DFT results

| Compound | Space group | System | Theory | Result |
|---|---|---|---|---|
| B2 AlFe | - | (110) facet, t_film = 10.1 Å | DFT-PBEsol | mean distance to the nearest neighbour 2.455 Å; distance between the film's outermost nuclei 8.639 Å; shortest distance between two atoms 2.393 Å |
| Ge4HfNi4Pd2V | I4mm | - | DFT-PBE | computed band gap 0.00 eV |